Computed values

According to HISS, C_Si near the 4H-SiC(11̄00)/SiO₂ interface (0.3 Å into the amorphous SiO2 from interface 1, at a site bonded to 1 C + 3 O) (remark: one site in one model; the same calculation in HSE06 missed its lab check) has an effective correlation energy U for defect charge q = +1 of 0.17 eV.